First-principles data

Calculations on C6Hf5Nb4 (P1, No. 1) with HSE03 (remark: doubtful: it includes the strain energy of another functional's geometry) yield an excess enthalpy over a mechanical mixture of R-3m Hf3C2 and R-3m Nb3C2 of -11.93 meV atom⁻¹.